Computed values

| Compound | Space group | System | Theory | Electron affinity χ [eV] |
|---|---|---|---|---|
| Sc$_{6}$ReO$_{12}$(10-11) surface | R-3 | 11.7 Å film | vdW-DF-cx | 4.28 |
| NH$_{4}$At(110) surface | P-43m | 6.2 Å film | r²SCAN | 2.18 |